Calculated properties

crystal	space group	theory	calculated E_gap [eV]
Sr3NiO	Pm-3m	DFT (PBEsol)	0.0